amorphous Al2O3 with 7.2 OH per nm², surface Al atom (bonded to 5 O; 1.9 Å below the adsorbate-free surface's top heavy atom) beside intact adsorbed CF2, coverage 0.90 per nm²; r2SCAN ΔSCF on r2SCAN+rVV10 geometries (remark: its lab check passed, but had no case like this; one small patch, and a learned potential made the glass; the surface is metastable, as it has a lower form; at best metastable, as a reacted form is lower; a bond of the surface opens); binding energy offset of the aluminum 2p3/2 photoemission peak from the substrate's own peak 0.51 eV; ΔBE_initial(Al 2p3/2) vs. substrate peak 0.18 eV; final-state component of the Al 2p3/2 CLS (referenced to the substrate line) 0.33 eV